## baddeleyite-type HfO2, Si atom occupying a Hf lattice site adjacent to a Hf vacancy (Si_Hf–V_Hf), charge -3, spin 1/2, about C1 symmetry, nucleus: Hf with 7 O at 2.03 to 2.23 Å, 2.11 Å from the atom with the most spin
r²SCAN on HSE06 geometries results
N↑ − N↓ in the atom's Voronoi cell: -0.015 electrons

## non-crystalline In–Ga–Zn oxide with [In]:[Ga]:[Zn] = 1:3:2, Ga atom (neighbours O at 1.84, 1.86 and 1.86 Å; nearest metal Ga at 2.85 Å; 1.84 Å from the defect) with the most spin in its sphere at an O vacancy holding one H (charge 0; as H on metal; the missing O was bonded to 3 Ga; nearest metals Ga at 1.8 Å, Ga at 1.8 Å, Ga at 2.0 Å, Ga at 3.5 Å and Zn at 3.5 Å)
HSE06 on r²SCAN geometries results
remark: not checked against measurements; a learned potential made the glass; it may ionize in a larger cell; this method's Ga and In couplings were 30 to 70% too small in two measured radicals; the isotropic part lacks core polarization; this form is never the stable one in HSE06
⁶⁹Ga isotropic hyperfine coupling constant: 1537 MHz
⁶⁹Ga hyperfine tensor principal component with the smallest absolute value: 1480 MHz
⁶⁹Ga hyperfine coupling A_yy (intermediate-magnitude principal value): 1482 MHz
principal ⁶⁹Ga hyperfine coupling constant of largest magnitude: 1650 MHz

## AlN, C atom occupying a N lattice site adjacent to a N vacancy (C_N–V_N), charge +3, spin 1/2, about Cs symmetry, nucleus: Al with 4 N at 1.88 to 1.92 Å, 4.82 Å from the atom with the most spin, mean of 2 alike
PBEsol on HSE06 geometries results
remark: the isotropic part lacks core polarization
²⁷Al isotropic hyperfine coupling constant: 4.00 MHz
b(²⁷Al) = (A_∥ − A_iso)/2: 1.90 MHz

## isolated Cu adatom on Cu(111) with 0.25 ML Cl
RPBE results
remark: not checked against measurements; the added element's arrangement is assumed
adatom migration barrier for hopping in the most favourable direction: 0.380 eV

## otherwise H-terminated Ge(001)-(2×1), reaction Cl* + H* → HCl(g) (recombinative desorption) with one atom from each of two neighbouring top atoms that aren't dimerised (GeH-Cl and SnH-H), 2.56 nm² simulation cell
transition-state theory on HSE06-D3(BJ)//r²SCAN+rVV10 results
remark: r2SCAN+rVV10 missed its lab check on barriers; a lower path may exist
log k (base 10, s⁻¹), 300 °C: -1.4
log k (base 10, s⁻¹), 400 °C: 0.7
log k (base 10, s⁻¹), 500 °C: 2.3

## MoSi2 [I4/mmm], Sb atom occupying a Mo lattice site (Sb_Mo)
r2SCAN meta-GGA results
Ω_rel (supercell size: 225 sites): 14.3 Å3
shortest defect–Si distance: 2.76 Å
net atomic charge of the Sb defect atom from Bader analysis: 0.09 e

## gas-phase ion-pair formation e⁻ + SiMe3Cl → SiMe2Cl⁺ + CH3⁻ + e⁻
PBE0-D3(BJ)//ωB97X-D3(BJ) results
remark: not checked against measurements
0 K thermochemical threshold energy: 10.64 eV

## germanium–hydrogen bond cleavage by HF in aqueous media for germanium modeled as a Ge(GeH3)2F–H cluster, explicit solvation by 3 further H2O, 1 mol dm⁻³ etchant, direct mechanism involving no adduct, as an alternative to the lowest route found
r²SCAN-D4/SMD//B3LYP-D4 results
remark: this method missed its lab check; ωB97M-V's barriers for Ge and SiGe are far above those from measured etch rates
Gibbs free energy barrier at 25 °C (largest rise from the reactants or any preceding minimum): 104.8 kJ/mol

## MeNH2 adsorbed on Ru(0001), with a full layer of H in fcc hollows, molecular adsorption, coverage 0.99 nm⁻²
vdW-DF2 results
remark: not checked against measurements
E_slab+ads − E_slab − E_ads,free: -0.38 eV

## Rh2Si [Pnma]
RPBE + Boltzmann transport results
remark: the same calculation in r2SCAN missed its lab check; the mean free path is too short for Boltzmann transport to be reliable
a-axis phonon-limited resistivity at 373 K: 80.0 uOhm cm
ρ_ph along the b axis at 373 K: 88.7 uOhm cm
ρ_c(373 K), phonon-limited: 56.1 uOhm cm
phonon-limited electrical resistivity at 373 K, averaged over directions: 72.1 uOhm cm

## gaseous SeBr, name: selenium monobromide
r²SCAN-D4//ωB97X-D3(BJ) results
remark: not checked against measurements
ionization energy without geometry relaxation: 9.07 eV
ionization energy (adiabatic): 9.02 eV
EA_v: 2.22 eV
adiabatic EA: 2.34 eV
negative-ion vertical detachment energy: 2.41 eV

## otherwise H-terminated Si(001)-2×1, band of the antisymmetric B-Cl stretch of Cl bonded to B (one mode per cell) at the reacting site after the step BCl3(g) → BCl2* + Cl* (at the two atoms of one dimer (bare Si and bare Si)), slab model with a cell area of 2.4 nm²
DFT (PBEsol) results
remark: the product may have lower forms
harmonic wavenumber: 893 1/cm